crystal; system; functional; remark; result
free-standing (001) slab of tetragonal (P42/nmc) ZrO2 with 4 cation layers; orientation given for a 3.6 × 3.6 × 5.2 Å bulk cell, each surface carrying 2 adsorbed H2O per 26 Å²; r2SCAN+rVV10; "not checked against measurements; it may have no barrier to the lower form; sensitive to the arrangement of H; only metastable"; change in ionisation energy from the bare film (from the bulk band edge, mean of both faces) -2.62 eV
single Ag atom adsorbed at the B step edge (triangular microfacet) of Pt(111); -; PBEsol; the same calculation in r2SCAN+rVV10 missed its lab check on barriers; "hopping barrier on the upper terrace 0.118 eV; hopping barrier along the step's foot 0.345 eV; barrier for descending the step by a hop, from its upper edge 0.367 eV; Ehrlich-Schwoebel barrier by a hop (descent saddle less terrace saddle) 0.230 eV"